hydroxylated (101) face of α-cristobalite SiO2 with 4.9 OH nm⁻² present as single silanols, band of the O-H stretch of OH bonded to Hf (one mode per cell) at the reacting site before the step O-HfCl2(OH)* + H2O → O-HfCl(OH)2* + HCl (earlier: HfCl4 binds at O-H and loses Cl as HCl, then H2O replaces the grafted group's Cl with OH, releasing HCl), 1.6 nm² cell by rev-vdW-DF2 (remark: such values missed their lab check in r2SCAN+rVV10) -> ω_harm 3683 1/cm
hydroxylated monoclinic HfO2(001) slab carrying 7.6 bridging OH groups per square nanometer, band of the Hf-O stretch of OH bonded to three Hf (one mode per cell) at the reacting site after the step O-H* + HfCl4 → O-HfCl3* + HCl, 1.1 nm² cell by DFT-PBEsol (remark: such values missed their lab check in r2SCAN+rVV10; the product may have lower forms; less sure, as it couples to atoms that were held) -> ω_harm 477 1/cm